Calculated properties

Task: estimate the r2SCAN+U result for iron phosphate-II.
Answer: percent change in lattice parameter a per 1% change in volume 0.10, percentage b-axis strain at 1% volumetric strain 0.40 and percentage lattice strain Δc/c at 1% volume dilatation 0.49